According to HSE06 ΔSCF on r2SCAN+rVV10 geometries, a Cl atom (in ClH2Si; bonded to Si; accepting an H bond from O) of the adsorbed product of the step O-H* + SiH2Cl2 → O-SiH2Cl* + HCl on hydroxylated α-Al2O3(0001), with 15.3 bridging OH per nm² (coverage 0.73 per nm²) (remark: its lab check passed, but had no case like this; the product may have lower forms) has a Cl 2p3/2 binding energy (referenced to the vacuum level of the adsorbate-free surface, calibrated to one measured line) of 204.26 eV.
According to PBEsol ΔSCF on r2SCAN+rVV10 geometries, a Cl atom (in Cl3In; bonded to In, and to Si of the surface) of reacted InCl3 (inserted into a surface Si-Si bond) on H/Si(100)-(2×1) (1 ML, one H per dimer atom) (coverage 0.85 per nm²) (remark: its lab check passed, but had no case like this; other products may be lower) has a Cl 2p3/2 binding energy (referenced to the vacuum level of the adsorbate-free surface, calibrated to one measured line) of 204.32 eV.